Simulation summary

At the HSE06 level, Au$_{3}$V [P4/mmm, #123] (remark: not the ground state; doubtful) shows a second-order elastic constant C$_{13}$ of 142.9 GPa, a second-order elastic constant C$_{33}$ of 200.2 GPa, a second-order elastic constant C$_{44}$ of 54.72 GPa, a ν$_{H}$ of 0.381, a longitudinal sound velocity v$_{l}$ (polycrystalline) of 3.673 km/s and a S-wave velocity of the polycrystalline material of 1.611 km/s.